TaWS3Se in Cm, #8, nanosheet, N = 2 layers; rMS-RPBEl; average DOS within approximately ±0.2 eV of the Fermi level: 0.464 states/eV per atom
Sc2HfCu, (110) film, about 9 Å thick (on the ordered crystal's own axes), with Au for the outermost Cu; PBEsol; calculated bandgap: 0.00 eV
Ca2LaInSe4 in P2/m, #10; MS1; volume per atom: 29.0 Å^3/atom
CaAuBi2 in I4/mmm, #139, (100) face, 7.0 Å thick film; PBEsol (remark: doubtful); average DOS within approximately ±0.2 eV of the Fermi level: 0.497 states/eV per atom